C17H23Cl2N3O2Zn in P1 was studied in r2SCAN+rVV10, where its bulk modulus equals 11 GPa.

Within r²SCAN, cubic bismuth pyrotitanate in Fd-3m is found to have a bulk modulus of 190 GPa.

monoclinic lithium lanthanum polyphosphate in C2/c was studied in r²SCAN, where its bulk modulus equals 55 GPa.

tetragonal MgMnGe in P4/nmm was studied in r²SCAN, where its bulk modulus equals 68 GPa.

Within r²SCAN, hexagonal NdPdZn in P-62m is found to have a bulk modulus of 87 GPa.

When Nb (Im-3m) is measured, the bulk modulus is 168 GPa (adiabatic). Within r²SCAN, cubic niobium metal in Fd-3m is found to have a bulk modulus of 176 GPa.

orthorhombic DyAuAl in Pnma was studied in r²SCAN, where its bulk modulus equals 104 GPa.

monoclinic Zn3Te2Se in Cc was studied in r2SCAN+rVV10, where its bulk modulus equals 57 GPa.